First-principles data

ωB97M-V//r²SCAN+rVV10 predicts that the reaction Hf* + 4 F* + Ga(NMe2)3(g) → Hf vacancy + HfF3(NMe2)(g) + GaF(NMe2)2(g) at a top Hf atom (originally bonded to 6 F) on HfF4(-111) (1.78 nm² cell) (remark: r2SCAN+rVV10 missed its lab check on which materials etch) has a net reaction energy per atom removed of 3.35 eV.
DD-r²SCAN predicts that the platinum–sulfur complex (PtSi–SSi) in diamond cubic Si (net spin moment: 1 μB for charge +1, 2 μB for charge 0) (remark: the spin is unsure; such values missed their lab check) has a vertical emission energy for radiative capture of an electron by the defect in charge state +1 of 0.37 eV, a vertical absorption energy for exciting an electron from the defect at charge 0 to the conduction band of 0.61 eV, a vertical emission energy for recombination of a valence band hole with the defect in charge state 0 of 0.54 eV and a vertical photoionization energy for hole emission from charge state +1 of 0.77 eV.
RPBE//rev-vdW-DF2 gives F overlayer of adatoms on Al-terminated Ni2Al3(10-11) (in-plane cell area 1.21 nm²) (remark: not checked against measurements; the surface itself rearranges; at best metastable in rev-vdW-DF2; may be far too high, as forms that rebuild the surface were set aside) an E_form per adsorbate (mean, 16.5 nm⁻², F2(g) reference) of -4.09 eV.
rev-vdW-DF2//r²SCAN+rVV10 gives EtSH adsorbed on α-cristobalite SiO2(101) with 4.9 Si-H per nm² (0.61 intact molecules per nm²) (remark: not checked against measurements) an adsorption energy, defined as E(adsorbate/surface) − E(surface) − E(free adsorbate) of -0.28 eV.
PBEsol on HSE06 geometries predicts that vanadium (V, which isn't a vacancy) on La's site in hexagonal La2O3 (P-3m1) (charge 0, spin 1, about C3v symmetry, nucleus: V with 4 O at 1.91 to 1.97 Å, part of the defect and with the most spin) (remark: not checked against measurements) has an eQV_zz/h (⁵¹V) of 0.50 MHz.
PBEsol on HSE06 geometries predicts that a scandium-for-titanium substitution (ScTi) in anatase (TiO2) (charge 0, spin 1/2, about C2v symmetry, nucleus: O with 2 Ti at 2.09 Å and 1 Sc at 2.24 Å, with the most spin) (remark: a lower, rearranged state exists) has a ¹⁷O isotropic hyperfine coupling constant of -25.4 MHz, an anisotropic ¹⁷O hyperfine coupling constant b (A∥ = a + 2b) of -98.3 MHz, an electric quadrupole interaction constant eQV_zz/h of O-17 of -10.3 MHz and an atomic spin population (Voronoi partitioning) of 0.680 electrons.
HSE06 on r²SCAN geometries predicts that Cu_Al substitutional defect at a 30° Shockley partial with Al core in Al1 As1 (#216) (Burgers vector 1/6⟨112⟩, line along ⟨110⟩, glide plane (111), core structure: glide set, with its core atoms paired along the line, one defect per 16.1 Å of line) (remark: not checked against measurements) has an equilibrium charge state q at the dislocation core for EF = E_VBM + Eg/2 of 0.00 e, an equilibrium charge state q in the bulk for EF = E_VBM + Eg/2 of -1 e, a +2/0 charge-state transition energy at the dislocation core, referenced to the bulk valence band edge of 0.92 eV, an ε(+1/0) − E_VBM in the bulk of 0.08 eV, an ε(0/-1) − E_VBM in the bulk of 0.47 eV and an ε(-1/-2) − E_VBM in the bulk of 1.05 eV.
LDA gives AbbA AbbA-stacked parallel bilayer GaSe (εxx = εyy = +2%, atomic planes listed from the bottom, A/B/C for anions and a/b/c for cations) (remark: not checked against measurements) a stacking energy relative to AbbA BccB of 66.30 meV per unit cell and a vertical separation between the closest atomic planes of neighboring layers of 3.830 angstrom.
RPBE ΔSCF on r²SCAN+rVV10 geometries gives a surface W atom (bonded to O and 10 W, and to C of the adsorbate; 1.1 Å below the adsorbate-free surface's top heavy atom; one of 2 alike) beside the adsorbed product of the step InMe3 → InMe2* + Me* on p(2×1)-O/W(110) (0.5 ML, threefold hollow) (surface coverage 0.88 nm⁻²) (remark: its lab check passed, but had no case like this; the product may have lower forms) a binding energy of the W 4f7/2 photoemission line (zero at the Fermi level, calibrated using one measured line) of 31.58 eV and a W 4f7/2 chemical shift referenced to the substrate's own W 4f7/2 line of 0.19 eV.
r²SCAN ΔSCF on r²SCAN+rVV10 geometries gives a C atom (in a molecule with no bond to the surface; bonded to 2 H, C and Ga; one of 3 alike) of intact adsorbed GaEt3 on clean Rh(111) (surface coverage 1.01 nm⁻²) (remark: its lab check passed, but had no case like this; at best metastable, as a reacted form is lower; a charge-transfer final state, so the main line may lie higher) a binding energy of the C 1s photoemission line (zero at the Fermi level, calibrated using one measured line) of 283.59 eV.
rev-vdW-DF2 gives SiFN(CH3)2 on the Si-terminated (110) surface of Mo5Si3 (remark: this method missed its lab check) a ΔEf (references: CH4(g), NH3(g), SiH4(g), HF(g), H2(g)) of -0.89 eV.
LAK on r²SCAN geometries gives an O atom (bonded to 2 In and 2 Ga; 3.35 Å from the defect) at an O vacancy holding one H (charge +1; as H on metal; the missing O was bonded to 4 In; nearest metals In at 2.2 Å, In at 2.2 Å, In at 2.4 Å, In at 2.6 Å and In at 3.6 Å) in indium gallium oxide (amorphous, 2 In per 1 Ga) (remark: such values missed their lab check; a learned potential made the glass; the sign means little, as η is near 1) a C_Q (e²qQ/h) of ¹⁷O of 2.94 MHz.
PBEsol predicts that the band of the Mo-O stretch of O bonded to Mo (one mode per cell) at the reacting site after the step O-H* + MoO2Cl2 → O-MoO2Cl* + HCl on amorphous HfO2 with 6.7 OH per nm² (1.2 nm² cell) (remark: one small patch, and a learned potential made the glass; the product may have lower forms) has an avg. bond length (stretching bonds) of 1.684 angstrom.
LAK on r²SCAN geometries gives the nearest metal to an H on metal at an O vacancy holding two H (charge +2) in amorphous oxide with a metal composition of In:Ga:Zn = 1:3:2 (remark: such values missed their lab check; a learned potential made the glass; some sites include a lasting rearrangement of the glass) a ⁷¹Ga nuclear quadrupole coupling constant C_Q (mean absolute value, 7 sites with Ga in that position) of 15.1 MHz, a minimum absolute ⁷¹Ga quadrupolar coupling constant C_Q among 7 sites where that atom is Ga of 7.3 MHz, a maximum absolute ⁷¹Ga quadrupolar coupling constant C_Q among 7 sites where that atom is Ga of 26.9 MHz and a standard deviation (1σ) of the magnitude of the ⁷¹Ga quadrupolar coupling constant C_Q over 7 sites where that atom is Ga of 6.5 MHz.
LAK on r²SCAN geometries gives a Ga atom (bonded to 5 O at 1.88 to 1.98 Å) in amorphous oxide with a metal composition of In:Ga:Zn = 1:4:1 (melt-quench model no. 4, without defects) (remark: such values missed their lab check; a learned potential made the glass; the sign means little, as η is near 1) a ⁷¹Ga quadrupole coupling C_Q (eQV_zz/h) of -14.8 MHz.
PBEsol predicts that interfacial Si at coincident Cu(001)/TiN(001) (A = 0.83 nm² per solute, coincidence lattice of 13:9 surface meshes, azimuthal rotation 33.7°, TiN strained by 1.5% and 1.5%) (remark: the same calculation in r2SCAN missed its lab check; an idealized interface, with no sites tried inside the TiN) has a ΔW_sep per solute atom (Rice-Wang), solute on the TiN fracture surface, negative for embrittlement of 1.46 eV.